Relaxed structures from a DFT study of an O vacancy near the interface of GeO2 on Ge(001)

They can include metastable forms and reference structures, such as a clean host or a free molecule. Learned potentials proposed many of the starting structures, and made any amorphous part.

A periodic cell (Ge248H12O125, charge -1, net moment 1 μB), relaxed in HSE06:
385
Lattice="11.3532 11.3532 0 -11.3532 11.3532 0 0.4811 -0.3806 28.5721" pbc="T T T"
H 4.264 9.351 0.034
O -3.504 13.598 0.028
O 4.849 4.958 0.129
H -7.026 9.289 0.072
O 5.031 16.18 0.159
O -5.602 11.829 0.602
O 5.793 11.957 0.57
O -2.69 19.574 0.72
O -2.762 8.245 0.82
O -8.205 14.137 0.841
O 3.197 14.163 0.875
H -0.167 5.417 1.048
H -0.055 16.551 0.985
Ge -3.86 18.255 1.206
Ge 2.047 7.419 1.3
Ge -1.585 9.49 1.342
Ge 7.224 12.7 1.326
Ge 2.015 18.748 1.293
Ge -1.565 20.796 1.31
Ge -4.248 12.714 1.357
Ge -9.394 12.976 1.449
Ge -1.153 4.357 1.542
Ge -7.501 9.147 1.504
Ge 3.939 9.106 1.492
Ge 2.023 12.974 1.492
Ge -7.114 15.4 1.473
Ge 4.306 15.368 1.552
Ge -1.056 15.578 1.633
Ge -3.888 7.118 1.663
Ge 5.869 8.158 2.696
Ge 0.211 8.391 2.664
Ge 3.109 11.117 2.702
Ge 8.604 11.142 2.65
Ge -8.316 11.152 2.726
Ge -2.749 11.221 2.659
Ge 0.191 19.707 2.679
Ge 0.167 2.721 2.765
Ge 2.916 5.609 2.767
Ge -5.511 14.15 2.846
Ge 2.95 16.971 2.772
Ge -5.61 8.358 2.867
Ge 0.287 14.046 2.889
Ge 5.934 14.113 2.857
Ge -2.641 16.936 2.896
Ge -2.606 5.587 3.031
Ge 7.17 9.753 4.098
Ge -1.253 12.584 4.131
Ge 10.06 12.58 4.083
Ge 1.528 4.177 4.203
Ge 4.435 6.894 4.218
Ge -4.16 9.873 4.174
Ge 1.548 9.864 4.15
Ge -6.894 12.601 4.173
Ge 4.516 12.565 4.171
Ge -1.146 18.304 4.225
Ge 1.515 21.198 4.157
Ge -4.079 4.153 4.328
Ge -1.13 7.039 4.269
Ge -4.062 15.502 4.263
Ge 1.621 15.527 4.271
Ge 4.409 18.256 4.284
Ge -8.355 14.064 5.55
Ge -2.666 19.757 5.528
Ge -2.631 2.664 5.608
Ge -8.388 8.407 5.594
Ge 2.996 8.39 5.554
Ge -2.673 8.453 5.571
Ge 0.132 11.215 5.615
Ge 5.89 11.18 5.632
Ge -2.64 14.031 5.595
Ge 3.082 14.047 5.577
Ge 0.106 22.582 5.595
Ge 0.194 5.569 5.697
Ge -5.506 11.254 5.666
Ge -5.523 16.87 5.668
Ge 0.21 16.914 5.698
Ge 5.825 16.887 5.719
Ge -1.249 4.12 7.041
Ge -4.074 7.018 7.013
Ge -6.948 9.81 7.022
Ge 4.414 9.793 7.008
Ge 7.294 12.619 7.041
Ge -9.797 12.666 6.973
Ge 1.585 12.667 6.974
Ge -6.944 15.443 7.045
Ge -1.244 15.468 7.033
Ge -4.078 18.348 6.986
Ge -1.296 21.157 7.022
Ge 1.628 6.989 7.06
Ge -1.277 9.822 7.057
Ge -4.059 12.653 7.056
Ge 4.431 15.439 7.093
Ge 1.612 18.339 7.083
Ge -2.68 5.57 8.418
Ge -5.505 8.408 8.448
Ge 0.157 8.385 8.449
Ge 5.855 8.389 8.433
Ge 2.992 11.238 8.395
Ge -8.378 11.25 8.401
Ge 0.19 14.065 8.447
Ge -2.68 16.92 8.406
Ge 0.144 19.75 8.448
Ge 0.182 2.714 8.454
Ge 3.022 5.543 8.475
Ge -2.67 11.239 8.498
Ge 8.688 11.222 8.489
Ge 5.876 14.035 8.471
Ge -5.504 14.055 8.459
Ge 3.02 16.9 8.492
Ge -4.082 4.161 9.845
Ge -9.769 9.824 9.831
Ge 1.593 9.82 9.827
Ge -6.959 12.645 9.843
Ge 4.399 12.637 9.844
Ge -4.091 15.521 9.834
Ge -1.227 1.299 9.884
Ge 1.588 4.127 9.892
Ge -6.898 6.977 9.884
Ge -1.271 6.964 9.864
Ge 4.455 6.971 9.873
Ge -4.109 9.821 9.899
Ge 7.243 9.81 9.89
Ge -1.223 12.66 9.886
Ge 1.583 15.48 9.897
Ge -1.279 18.319 9.858
Ge -2.652 14.134 11.245
Ge 0.198 -0.139 11.285
Ge 3.022 2.706 11.312
Ge -2.644 2.776 11.252
Ge -5.501 5.539 11.299
Ge 5.85 5.539 11.297
Ge 0.15 5.554 11.284
Ge -8.336 8.43 11.259
Ge -2.683 8.384 11.302
Ge 3.022 8.423 11.254
Ge 8.668 8.382 11.302
Ge -5.575 11.235 11.284
Ge 0.201 11.211 11.278
Ge 5.782 11.227 11.28
Ge 3.023 14.058 11.308
Ge 0.144 16.912 11.284
Ge 1.594 6.999 12.635
Ge -4.149 12.742 12.575
Ge 7.204 12.737 12.571
Ge 1.593 18.354 12.636
Ge 1.628 1.245 12.722
Ge 4.429 4.142 12.739
Ge -1.244 4.152 12.743
Ge -4.115 6.964 12.723
Ge 7.234 6.964 12.723
Ge -1.216 9.796 12.687
Ge 10.133 9.795 12.689
Ge 1.626 12.598 12.717
Ge -1.252 15.508 12.74
Ge 4.427 15.497 12.736
Ge -6.975 9.833 12.765
Ge 4.38 9.828 12.758
Ge -2.722 11.314 13.887
Ge 8.625 11.311 13.889
Ge 0.221 2.68 14.088
Ge 2.968 5.599 14.089
Ge -5.575 8.364 14.143
Ge 0.236 8.374 14.127
Ge 5.778 8.365 14.143
Ge 0.217 14.034 14.083
Ge -5.496 14.065 14.149
Ge 5.858 14.067 14.14
Ge 2.97 16.954 14.091
Ge 0.237 19.729 14.13
Ge -2.674 5.597 14.155
Ge -2.681 16.948 14.157
Ge -8.36 11.232 14.283
Ge 2.992 11.229 14.27
Ge -4.049 9.863 15.305
Ge 7.299 9.864 15.313
Ge -1.297 12.61 15.376
Ge 10.056 12.608 15.37
Ge 1.619 4.123 15.494
Ge 1.616 15.477 15.489
Ge -4.096 4.169 15.557
Ge -1.183 6.967 15.557
Ge 4.269 7.028 15.616
Ge 4.518 12.617 15.634
Ge -4.096 15.518 15.567
Ge -1.186 18.319 15.55
Ge 4.267 18.386 15.623
Ge 1.546 9.777 15.717
Ge -6.835 12.62 15.653
Ge 1.547 21.129 15.727
Ge -2.192 8.954 16.564
Ge 9.16 8.95 16.562
Ge -0.466 10.781 16.728
Ge 10.882 10.78 16.724
Ge -2.415 2.89 16.784
Ge -2.411 14.242 16.799
Ge 3.331 3.044 16.915
Ge -0.012 5.268 16.889
Ge 5.637 5.463 16.879
Ge -5.326 11.132 16.9
Ge 6.016 11.139 16.901
Ge 3.334 14.387 16.895
Ge -0.012 16.626 16.884
Ge 5.639 16.816 16.878
O -1.256 4.092 17.314
Ge 2.939 8.402 17.269
O -1.245 15.442 17.318
Ge 2.941 19.757 17.29
O 4.488 4.259 17.508
O 4.502 15.593 17.487
H -4.429 11.977 17.804
H 6.909 11.988 17.805
H 0.583 5.639 18.229
O -4.967 6.401 18.194
O 6.393 6.419 18.175
O -2.938 8.822 18.176
O 8.419 8.804 18.173
H 0.59 17.014 18.215
O 10.807 11.518 18.349
O -2.904 13.526 18.346
O 8.429 13.537 18.331
O 2.54 2.47 18.389
Ge -6.651 9.727 18.391
Ge 4.678 9.74 18.383
O -0.524 11.506 18.36
O 2.574 13.794 18.38
O 2.087 7.434 18.562
O 2.094 18.793 18.589
O -0.678 7.504 19.334
O -7.373 11.08 19.27
O 3.915 11.073 19.267
O -0.671 18.854 19.353
O -5.836 8.725 19.611
O 5.507 8.741 19.594
O -4.634 15.257 19.571
O 6.716 15.261 19.594
O 1.097 21.092 19.646
Ge -4.985 7.212 19.743
Ge 6.358 7.228 19.724
Ge -2.152 8.408 19.669
O 1.107 9.722 19.677
Ge -2.153 19.751 19.671
Ge 0.958 7.992 19.788
Ge -3.126 14.388 19.837
Ge 8.229 14.393 19.825
Ge 0.96 19.363 19.807
Ge -0.255 10.79 19.917
Ge 11.082 10.794 19.902
Ge 2.614 14.355 20.025
Ge 2.609 2.966 20.056
O -1.73 4.002 20.19
O -1.75 15.385 20.184
O 3.804 15.611 20.234
O 3.834 4.178 20.29
O 1.105 3.733 20.446
O -3.388 7.473 20.441
O 7.948 7.481 20.441
O 1.085 15.094 20.362
O -1.626 9.855 20.505
O 9.717 9.856 20.493
Ge -5.863 15.782 20.716
Ge 5.459 15.779 20.711
O -5.692 6.139 20.945
O 5.627 6.154 20.908
Ge -7.367 11.592 20.922
Ge 3.964 11.601 20.911
O 0.179 0.695 20.983
O 0.221 12.046 20.988
O -8.463 12.931 21.062
O 2.981 13.027 21.094
O -3.328 13.302 21.183
O 8.011 13.3 21.163
Ge -0.397 3.876 21.306
O 5.614 12.001 21.325
Ge -0.389 15.286 21.264
O -5.753 12.087 21.351
O 1.225 7.569 21.457
O 1.226 18.997 21.489
O -7.836 10.248 21.91
O 3.447 10.301 21.933
O -0.419 16.824 22.022
O -0.446 5.4 22.099
Ge -4.795 13.305 22.134
Ge 6.536 13.261 22.085
O 5.714 14.811 22.146
O -5.484 14.912 22.18
O 5.597 8.459 22.545
O -0.607 14.132 22.539
O -0.664 2.713 22.567
O -5.668 8.43 22.58
Ge -0.071 1.08 22.664
Ge -0.044 12.49 22.653
Ge 0.408 6.733 22.768
Ge 0.378 18.147 22.78
Ge -6.93 9.502 23.193
Ge 4.376 9.553 23.201
O 10.155 11.298 23.293
O -1.209 11.392 23.286
O -0.999 18.984 23.523
O -0.936 7.548 23.584
O 1.392 12.459 23.637
O -3.71 17.832 23.613
O 1.345 1.03 23.675
O 3.419 2.911 23.65
O -3.671 6.415 23.686
Ge 6.061 7.229 23.721
O 6.917 12.942 23.734
Ge -5.257 7.175 23.754
O -4.417 12.929 23.774
O 4.633 6.187 23.944
O 1.688 6.294 23.867
O 4.65 17.513 23.922
O 1.629 17.689 23.907
H 3.913 3.641 24.034
H 3.773 14.765 23.97
O -8.115 8.618 24.107
O 3.196 8.667 24.13
O -6.31 10.825 24.148
O 5.019 10.873 24.141
O 2.835 14.961 24.058
Ge -2.199 18.153 24.533
Ge 3.163 18.276 24.535
Ge 2.12 2.281 24.614
Ge -2.139 6.716 24.581
Ge 3.156 6.974 24.551
O -3.414 10.424 24.582
O 7.913 10.44 24.573
Ge -4.798 11.484 24.663
Ge 6.546 11.513 24.652
Ge 1.877 13.703 24.776
O 0.981 3.563 24.902
Ge -1.818 11.109 24.899
Ge 9.526 11.078 24.913
O -1.274 16.717 24.922
O -1.326 5.251 25.087
O 5.997 8.286 25.115
O -5.323 8.216 25.166
O 0.375 14.377 25.334
O -0.92 9.818 25.623
O 10.35 9.754 25.674
H -1.864 12.368 25.748
H 9.53 12.356 25.727
Ge -0.136 4.33 25.981
O -2.639 7.619 26
O -8.543 12.916 26.044
O 2.841 12.908 25.993
O -2.764 18.907 26.01
Ge -0.393 15.761 26.083
O 3.053 6.697 26.267
O -4.943 12.004 26.32
O 6.386 12.109 26.282
O 3.084 18.066 26.268
O -9.737 10.305 26.379
Ge -4.274 7.99 26.522
Ge 6.969 8.048 26.538
O 1.645 10.32 26.463
O -0.981 3.026 26.793
O 0.506 7.802 26.936
Ge 0.177 9.501 26.917
O 0.499 19.126 26.911
Ge 0.174 20.83 26.907
Ge -8.71 11.523 27.063
Ge 2.657 11.576 27.093
O -1.649 15.052 27.059
O 0.857 16.471 27.083
O 0.8 5.16 27.204
O -4.952 6.585 27.282
Ge 1.735 6.644 27.445
O 6.919 9.571 27.393
O -7.185 10.739 27.41
O 4.188 10.824 27.45
Ge 1.732 17.972 27.401
O 6.176 6.843 27.466
O -4.467 9.434 27.476
Ge 5.923 11.005 27.544
Ge -5.45 10.9 27.562
O -3.228 4.344 27.685
Ge -4.538 16.464 27.756
Ge -1.985 3.225 28.227
Ge -1.362 13.807 28.305
Ge -4.395 5.409 28.452
O -0.529 9.947 28.455
O -9.562 11.975 28.511
O 1.804 12.072 28.53
O -0.416 21.285 28.483
O 8.633 13.01 28.556

A periodic cell (Ge248H12O125, charge -2), relaxed in HSE06:
385
Lattice="11.3532 11.3532 0 -11.3532 11.3532 0 0.4811 -0.3806 28.5721" pbc="T T T"
H 4.254 9.37 0.046
O -3.553 13.659 0.028
O 4.866 4.938 0.131
H -7.034 9.296 0.078
O 5.034 16.168 0.167
O -5.613 11.819 0.61
O 5.777 11.967 0.567
O -2.711 19.567 0.725
O -2.756 8.236 0.834
O -8.211 14.14 0.847
O 3.202 14.149 0.888
H -0.17 5.413 1.055
H -0.043 16.601 1.11
Ge -3.844 18.219 1.248
Ge 2.043 7.43 1.306
Ge -4.249 12.749 1.324
Ge 7.212 12.697 1.331
Ge 2.001 18.734 1.292
Ge -1.576 20.781 1.308
Ge -1.587 9.489 1.366
Ge -1.124 15.515 1.406
Ge -7.512 9.138 1.506
Ge 3.94 9.117 1.506
Ge -9.388 12.97 1.458
Ge 2 12.988 1.524
Ge -7.102 15.393 1.478
Ge -1.155 4.354 1.553
Ge 4.297 15.365 1.561
Ge -3.891 7.118 1.674
Ge 8.595 11.132 2.649
Ge -2.756 11.247 2.644
Ge 5.87 8.147 2.696
Ge 0.209 8.392 2.682
Ge -8.314 11.146 2.736
Ge 3.099 11.125 2.714
Ge 0.181 19.691 2.681
Ge 0.167 2.715 2.771
Ge 2.919 5.608 2.76
Ge 0.229 14.113 2.837
Ge 2.938 16.967 2.778
Ge -5.614 8.363 2.872
Ge -5.506 14.142 2.856
Ge 5.926 14.109 2.868
Ge -2.564 16.864 2.858
Ge -2.609 5.584 3.041
Ge 7.164 9.746 4.104
Ge -1.241 12.603 4.107
Ge 10.054 12.574 4.083
Ge 1.53 4.178 4.202
Ge 4.43 6.895 4.221
Ge -4.156 9.886 4.163
Ge 1.548 9.866 4.164
Ge -6.893 12.601 4.179
Ge 4.509 12.563 4.185
Ge -4.05 15.519 4.243
Ge -1.169 18.287 4.216
Ge 1.505 21.191 4.154
Ge -4.083 4.148 4.335
Ge -1.132 7.036 4.278
Ge 1.598 15.515 4.257
Ge 4.405 18.253 4.282
Ge -2.663 19.754 5.526
Ge -2.633 2.66 5.612
Ge 2.994 8.388 5.56
Ge -2.678 8.459 5.568
Ge 0.122 11.228 5.608
Ge 5.89 11.179 5.637
Ge -2.643 14.032 5.578
Ge -8.357 14.063 5.552
Ge 3.072 14.057 5.573
Ge 2.96 19.757 5.594
Ge 0.101 22.578 5.596
Ge 0.194 5.564 5.701
Ge -5.505 11.252 5.668
Ge -5.519 16.867 5.659
Ge 0.209 16.918 5.689
Ge 5.82 16.888 5.722
Ge -1.251 4.117 7.044
Ge -4.077 7.02 7.011
Ge -6.951 9.808 7.02
Ge 4.413 9.792 7.012
Ge 7.293 12.617 7.048
Ge -9.801 12.665 6.973
Ge 1.582 12.669 6.971
Ge -6.942 15.446 7.04
Ge -1.246 15.468 7.022
Ge -4.08 18.349 6.982
Ge -1.302 21.156 7.026
Ge 1.626 6.987 7.064
Ge -1.278 9.827 7.053
Ge -4.055 12.657 7.05
Ge 4.426 15.437 7.096
Ge 1.608 18.335 7.083
Ge -2.683 5.571 8.417
Ge -5.509 8.407 8.449
Ge 0.153 8.387 8.447
Ge 5.856 8.388 8.433
Ge -8.38 11.249 8.4
Ge 2.988 11.24 8.393
Ge 0.186 14.068 8.441
Ge -2.68 16.918 8.4
Ge 0.143 19.749 8.447
Ge 0.18 2.711 8.457
Ge 3.023 5.541 8.475
Ge -2.673 11.241 8.496
Ge 8.69 11.223 8.495
Ge 5.875 14.037 8.473
Ge -5.504 14.054 8.455
Ge 3.019 16.901 8.494
Ge -4.083 4.163 9.847
Ge -9.771 9.823 9.831
Ge 1.591 9.822 9.825
Ge -6.96 12.645 9.84
Ge 4.397 12.638 9.844
Ge -4.092 15.521 9.831
Ge -1.229 1.3 9.891
Ge 1.588 4.126 9.893
Ge -6.9 6.977 9.887
Ge -1.273 6.965 9.863
Ge 4.454 6.971 9.873
Ge -4.11 9.821 9.898
Ge 7.241 9.809 9.891
Ge -1.224 12.661 9.883
Ge 1.58 15.479 9.895
Ge -1.281 18.317 9.855
Ge -2.653 14.134 11.243
Ge 0.198 -0.14 11.287
Ge 3.021 2.704 11.311
Ge -2.645 2.779 11.256
Ge -5.501 5.539 11.301
Ge 5.85 5.538 11.296
Ge 0.148 5.554 11.284
Ge -8.337 8.431 11.261
Ge -2.686 8.384 11.302
Ge 3.02 8.424 11.253
Ge 8.667 8.381 11.301
Ge -5.577 11.235 11.283
Ge 0.199 11.212 11.276
Ge 5.781 11.228 11.28
Ge 3.02 14.058 11.307
Ge 0.143 16.913 11.283
Ge 1.592 7 12.634
Ge -4.149 12.741 12.573
Ge 7.203 12.738 12.572
Ge 1.591 18.354 12.637
Ge 1.628 1.244 12.723
Ge 4.428 4.141 12.738
Ge -1.244 4.154 12.747
Ge -4.116 6.964 12.726
Ge 7.234 6.964 12.723
Ge -1.218 9.796 12.685
Ge 10.132 9.793 12.69
Ge 1.625 12.598 12.717
Ge -1.254 15.508 12.739
Ge 4.424 15.496 12.736
Ge -6.976 9.833 12.766
Ge 4.378 9.828 12.758
Ge -2.723 11.314 13.887
Ge 8.624 11.311 13.889
Ge 0.221 2.679 14.088
Ge 2.966 5.598 14.087
Ge -5.575 8.365 14.145
Ge 0.234 8.374 14.127
Ge 5.777 8.365 14.141
Ge 0.216 14.035 14.083
Ge -5.497 14.064 14.148
Ge 5.856 14.067 14.14
Ge 2.969 16.955 14.091
Ge 0.235 19.728 14.132
Ge -2.674 5.598 14.159
Ge -2.682 16.947 14.157
Ge -8.361 11.232 14.284
Ge 2.99 11.228 14.271
Ge -4.048 9.864 15.307
Ge 7.298 9.863 15.313
Ge -1.298 12.61 15.376
Ge 10.056 12.606 15.371
Ge 1.619 4.123 15.493
Ge 1.615 15.478 15.49
Ge -4.097 4.169 15.557
Ge -1.183 6.969 15.561
Ge 4.268 7.028 15.613
Ge 4.516 12.617 15.634
Ge -4.097 15.517 15.565
Ge -1.188 18.319 15.553
Ge 4.266 18.386 15.625
Ge 1.545 9.776 15.719
Ge -6.835 12.619 15.653
Ge 1.546 21.129 15.729
Ge 9.157 8.95 16.564
Ge -2.19 8.958 16.566
Ge -0.464 10.785 16.731
Ge 10.88 10.778 16.727
Ge -2.416 2.888 16.782
Ge -2.414 14.24 16.799
Ge 3.331 3.044 16.914
Ge -0.012 5.267 16.89
Ge 5.635 5.463 16.875
Ge -5.327 11.131 16.902
Ge 6.012 11.138 16.899
Ge 3.333 14.388 16.897
Ge -0.014 16.625 16.887
Ge 5.641 16.817 16.879
O -1.257 4.09 17.311
Ge 2.938 8.396 17.27
O -1.248 15.44 17.316
Ge 2.939 19.757 17.29
O 4.488 4.259 17.509
O 4.502 15.594 17.487
H -4.432 11.976 17.809
H 6.905 11.984 17.805
H 0.583 5.63 18.231
O -4.962 6.402 18.194
O 6.392 6.425 18.166
O -2.934 8.827 18.18
O 8.415 8.809 18.175
H 0.586 17.01 18.22
O -2.91 13.526 18.346
O 8.433 13.532 18.33
O 2.538 2.465 18.385
Ge -6.652 9.724 18.39
Ge 4.674 9.739 18.382
O -0.521 11.513 18.362
O 10.807 11.512 18.355
O 2.574 13.797 18.382
O 2.092 7.416 18.56
O 2.088 18.799 18.591
O -0.677 7.495 19.329
O -7.378 11.075 19.269
O 3.917 11.073 19.269
O -0.675 18.86 19.349
O -5.834 8.723 19.61
O 5.509 8.744 19.592
O 1.114 9.71 19.636
O -4.63 15.267 19.572
O 6.72 15.257 19.589
Ge -4.979 7.213 19.744
Ge 6.354 7.228 19.719
Ge -2.144 8.409 19.669
Ge -2.158 19.752 19.673
O 1.092 21.094 19.671
Ge 0.96 7.983 19.781
Ge -3.126 14.389 19.838
Ge 8.232 14.39 19.823
Ge 0.955 19.362 19.814
Ge -0.234 10.788 19.913
Ge 11.073 10.795 19.912
Ge 2.622 14.355 20.029
Ge 2.605 2.958 20.053
O -1.729 4.002 20.186
O -1.743 15.375 20.179
O 3.812 15.612 20.231
O 3.833 4.166 20.286
O 1.103 3.733 20.44
O -3.383 7.478 20.442
O 7.945 7.474 20.436
O 1.093 15.088 20.375
O -1.605 9.853 20.504
O 9.706 9.856 20.498
Ge -5.866 15.783 20.712
Ge 5.466 15.776 20.71
O -5.683 6.136 20.944
O 5.61 6.157 20.895
Ge -7.375 11.588 20.922
Ge 3.975 11.598 20.915
O 0.156 0.705 20.988
O 0.279 12.025 20.986
O -8.479 12.92 21.058
O 3.005 13.032 21.096
O -3.339 13.301 21.182
O 8.02 13.297 21.162
Ge -0.397 3.885 21.303
O 5.627 11.995 21.32
O -5.763 12.099 21.339
Ge -0.388 15.271 21.27
O 1.22 7.589 21.457
O 1.222 18.976 21.487
O -7.836 10.24 21.906
O 3.454 10.296 21.933
O -0.421 16.807 22.029
O -0.443 5.418 22.076
Ge -4.804 13.309 22.135
Ge 6.545 13.256 22.086
O 5.731 14.809 22.143
O -5.489 14.918 22.179
O -0.627 14.091 22.514
O -0.66 2.732 22.573
O -5.668 8.423 22.582
O 5.601 8.461 22.557
Ge -0.085 1.093 22.671
Ge 0.005 12.475 22.653
Ge 0.409 6.742 22.769
Ge 0.371 18.135 22.787
Ge -6.93 9.496 23.193
Ge 4.377 9.551 23.209
O -1.122 11.333 23.278
O 10.129 11.324 23.299
O -1.006 18.993 23.502
O -0.935 7.549 23.59
O 1.45 12.491 23.619
O -3.709 17.839 23.616
O 1.331 1.032 23.682
O 3.413 2.899 23.656
O -3.668 6.414 23.685
Ge 6.064 7.232 23.739
O 6.925 12.938 23.733
Ge -5.254 7.175 23.762
O -4.434 12.934 23.774
O 4.635 6.188 23.943
O 1.695 6.293 23.854
O 4.655 17.512 23.933
O 1.634 17.684 23.901
H 3.916 3.621 24.044
O -8.114 8.613 24.107
O 3.195 8.665 24.135
O -6.309 10.826 24.136
O 5.021 10.88 24.136
H 3.832 14.784 24.066
O 2.89 14.975 24.084
O -3.405 10.426 24.515
Ge -2.195 18.162 24.535
Ge 3.161 18.271 24.543
Ge 2.114 2.274 24.627
Ge -2.137 6.71 24.585
Ge 3.157 6.971 24.555
O 7.911 10.435 24.579
Ge -4.792 11.474 24.652
Ge 6.547 11.513 24.657
Ge 1.897 13.73 24.786
O 0.988 3.565 24.921
Ge -1.813 11.112 24.87
Ge 9.523 11.072 24.925
O -1.243 16.749 24.907
O -1.322 5.24 25.07
O 5.989 8.282 25.136
O -5.31 8.219 25.169
O 0.378 14.41 25.259
O 10.373 9.748 25.653
O -0.977 9.825 25.673
H -1.881 12.4 25.669
H 9.525 12.338 25.757
Ge -0.139 4.332 25.991
O -2.639 7.596 26.012
O 2.836 12.941 26.027
O -2.761 18.928 26.005
O -8.551 12.902 26.051
Ge -0.42 15.744 26.083
O 3.054 6.673 26.266
O -4.917 11.979 26.314
O 6.388 12.116 26.283
O 3.079 18.073 26.275
O -9.733 10.285 26.393
O 1.616 10.369 26.428
Ge -4.271 7.98 26.533
Ge 6.973 8.05 26.557
O -0.984 3.027 26.801
O 0.536 7.824 26.878
Ge 0.177 9.521 26.919
O 0.487 19.111 26.923
Ge 0.171 20.816 26.911
O -1.665 15.031 27.025
Ge -8.705 11.505 27.07
Ge 2.654 11.585 27.101
O 0.867 16.45 27.053
O 0.778 5.18 27.213
O -4.958 6.576 27.287
Ge 1.73 6.659 27.443
O 6.928 9.586 27.391
O -7.173 10.728 27.387
O 4.188 10.806 27.402
Ge 1.718 17.946 27.402
O 6.193 6.851 27.496
O -4.457 9.424 27.484
Ge 5.916 11.007 27.542
Ge -5.439 10.894 27.569
O -3.225 4.348 27.691
Ge -4.503 16.464 27.783
Ge -1.312 13.53 28.061
Ge -1.988 3.225 28.237
Ge -4.398 5.405 28.463
O -0.48 9.909 28.488
O -9.551 11.955 28.522
O -0.441 21.278 28.476
O 1.832 12.022 28.565
O 8.625 13.012 28.564
